Computed values

HfSiO4 in No. 113, (100)-oriented surface, 4.5 Å slab
functional: WC
VBM depth below vacuum: 8.1 eV

Ga2Al3P3As2 in No. 44, (100)-oriented surface, 4.0 Å slab
functional: PBE0@PBE
VBM depth below vacuum: 6.5 eV

CdHgS2 in No. 156, (11-20)-oriented surface, 4.2 Å slab
functional: HSE06@PBE
VBM depth below vacuum: 6.5 eV

Ga2AlP2As in No. 156, (11-20)-oriented surface, 3.9 Å slab
functional: HSE06@PBE
VBM depth below vacuum: 6.1 eV

Cd2MgSe3 in No. 119, (100)-oriented surface, 10.7 Å slab
functional: HSE06@PBE
VBM depth below vacuum: 6.4 eV

SrGa2H2 in No. 164, (11-20)-oriented surface, 4.4 Å slab
functional: WC
VBM depth below vacuum: 3.3 eV

Hf2SnSO5, ultrathin sheet
functional: HSE06@PBE
remark: doubtful
VBM depth below vacuum: 6.3 eV

tetragonal perovskite SrHfO3, (100)-oriented surface, 5.7 Å slab
functional: r2SCAN
VBM depth below vacuum: 5.5 eV

diamond cubic Si, (001)-oriented surface, H-terminated 6.8 Å slab
functional: HSE06
VBM depth below vacuum: 5.8 eV

WMoTeSe3, ultrathin sheet
functional: PBEsol
remark: doubtful
VBM depth below vacuum: 4.9 eV

BiSbI6, sheet
functional: PBE
VBM depth below vacuum: 6.3 eV

In6TeSSe4 in Cm, sheet, 2 layers
functional: PBE+D3(BJ)
remark: doubtful
VBM depth below vacuum: 5.5 eV

berndtite (SnS2) in No. 164, ultrathin sheet, 1L
functional: r2SCAN+D3(BJ)-ATM
VBM depth below vacuum: 7.1 eV
measured: SnS2 (P-3m1): ionisation energy = 6.44 eV (single crystal, 300 K, slight surface contamination, possible band bending, XPS)

strontiofluorite (SrF2), (311)-oriented surface, 10.4 Å slab
functional: PBE
VBM depth below vacuum: 6.9 eV
measured: SrF2 (Fm-3m): ionisation energy = 10.96 eV (printed as work function, Fermi energy plus half the gap)

WMoS2Se2 in Cm, sheet, 2 layers
functional: LDA
VBM depth below vacuum: 5.4 eV

W3MoS6Se2 in No. 8, ultrathin sheet, 1L
functional: optB88-vdW
remark: doubtful
VBM depth below vacuum: 5.8 eV